First-principles data

Sc$_2$HfN$_3$ (scandium hafnium nitride) (Immm) by DFT-PBEsol (remark: without LO-TO splitting) => highest-frequency Γ mode without LO–TO splitting 573 cm⁻¹
Sr3Ti2ZrO9 (P-3m1), -2.4% biaxial strain in the (0001) plane by DFT-r2SCAN => ε$_{zz}$ (z normal to the (0001) plane) 1.897 %
Ni-Ga compound Ni$_8$Ga (I4/mmm) by r2SCAN+rVV10 => mean atomic volume 10.6 Å³/atom
Hf$_2$NiSi$_2$ (hafnium nickel silicide) (Immm) by r2SCAN+rVV10 => mean atomic volume 15.3 Å³/atom
Rb$_3$K$_2$AgBiSb (R3m) by revPBE0 => mean atomic volume 42.7 Å³/atom
Sc$_4$SnN$_2$S (P$\bar{6}$m2) by HSEsol => mean atomic volume 15.2 Å³/atom
Li$_2$BeSiTe$_4$ (I$\bar{4}$), P = 6 GPa by DFT-HSE06 => computed E$_{gap}$ 1.90 eV
LaFe$_2$C$_2$ (lanthanum iron carbide) (I4/mmm) by DFT (LDA) => electronic density of states near the Fermi level (within about 0.2 eV) 0.684 states/eV per atom
beta-WB (Cmcm), ε_[010] = +1.2%, uniaxial by r2SCAN-L => electronic density of states near the Fermi level (within about 0.2 eV) 0.408 states/eV per atom, mean magnitude of the group velocity on the Fermi surface 6.532 10⁵ m/s, E(ε) − E(0) 1.440 meV atom⁻¹, σ$_{uniaxial}$ (tensile > 0) 3.808 GPa
Hf-Co-Cu compound Hf$_3$Co$_2$Cu (P4/mmm) by DFT-HSE06 (remark: without LO-TO splitting) => highest-frequency Γ mode without LO–TO splitting 200 cm⁻¹
Ti-Ru-Rh-Al compound TiRuRhAl (F$\bar{4}$3m) by PET-OMAD-S (machine-learned potential) => mean atomic volume 13.6 Å³/atom
BaNi$_2$Ge$_2$ (barium nickel germanide) (Fmmm) by DFT-PBEsol => mean atomic volume 19.4 Å³/atom
ordered Hf$_{0.5}$Ti$_{0.5}$Zn$_2$Al (P$\bar{6}$m2) by PET-OMat-S (machine-learned potential) => E$_f$ -0.06 eV atom⁻¹
KAg$_2$BiCl$_6$ (potassium silver bismuth chloride) (R$\bar{3}$) by PBEsol+D3(BJ) => E$_f$ -1.02 eV atom⁻¹
BiSnSbTe4 (R3m) by optB88-vdW (remark: doubtful: it includes the strain energy of another functional's geometry) => E$_f$ -0.21 eV atom⁻¹
V-Pd-Ni compound VPd$_2$Ni$_2$ (C2/m) by DFT-HSE06 => Debye temperature from elastic wave velocities 321.3 K
MgHg$_2$Zn$_3$S$_6$ (magnesium mercury zinc sulfide) (P3m1), P = 0.5 GPa by GW (G0W0 from HSE06) => computed minimum direct band gap 2.177 eV
BaAgBiS₃ (P2₁/m) by DFT-PBEsol (remark: doubtful) => hole eff. mass (directional harmonic avg.) 1.414 m_e
ordered CaSi$_{0.5}$Ge$_{1.5}$O$_5$ (P$\bar{1}$) by DFT-r2SCAN => static dielectric constant κ 11.0
K$_2$SbBr$_5$ (C2) by DFT-PBEsol => mean atomic volume 41.4 Å³/atom
CuYS$_2$ (copper yttrium sulfide) (Pnma) by PET-MAD-S 1.6 (machine-learned potential) => E$_f$ -1.57 eV atom⁻¹
Na$_2$Al$_2$Po$_3$Te (Fmm2) by MS1 => mean atomic volume 30.8 Å³/atom
CaGeO$_3$ perovskite (Pnma), -2.25% isotropic strain within the (100) plane by HISS => computed E$_{gap}$ 5.24 eV
NaHSe (Ama2) by PET-MAD-S 1.6 (machine-learned potential) => mean atomic volume 24.9 Å³/atom
Zr2PtS6 (P-3m1), +3% uniaxial strain along [1-100] by HSE06+D3 => computed minimum direct band gap 1.962 eV, E(ε) − E(0) 8.582 meV atom⁻¹, σ$_{uniaxial}$ (tensile > 0) 4.373 GPa
wurtzite BP (P6$_3$mc), ε_[0001] = -1.2%, uniaxial by DFT-PBEsol => static dielectric constant κ 9.4; vs measured: unstrained BP (phase not stated): static permittivity 11 (zero frequency)
CsNbO3 (R3m) by SevenNet-l3i5 (machine-learned potential) => E$_f$ -2.23 eV atom⁻¹
Ge4S7Te (R3m) by PET-MAD-S 1.6 (machine-learned potential) => E$_f$ -0.21 eV atom⁻¹
ZnTiF$_6$ (zinc titanium fluoride) (P$\bar{1}$) by DFT-HSE06 => computed E$_{gap}$ 6.67 eV
HgZn2CdSSe3 (Cm) by DFT-HSE06 => highest zone-center phonon frequency of the computed cell 268.9 cm⁻¹, mixing energy relative to HgZn$_3$SSe$_3$ and HgCd$_3$SSe$_3$ in the Cm structure 7.269 meV atom⁻¹
pyrite-type SiN$_2$, +2% axial strain along [111] at fixed cross-section by DFT-r2SCAN => minimum optical phonon frequency ω$_{min}$ at the Γ point (imaginary modes negative) 411.7 cm⁻¹, one-third of the trace of the high-frequency dielectric tensor 5.265, mean long-wavelength refractive index 2.295, optical anisotropy Δn (n$_e$ − n$_o$) 0.026
TiSiC$_2$ (Cm) by r2SCAN-L => computed minimum direct band gap 1.332 eV